Simulation summary

Calculations on a boron atom occupying a carbon lattice site (site 1 of 3) in Ag₂CO₃ (space group P6̄, #174) (1 in every 6 substituted) with GGA-PBEsol (remark: doubtful) yield a total spin moment ms of the cell of 0.248 μB and a largest on-site spin moment of 0.014 μB.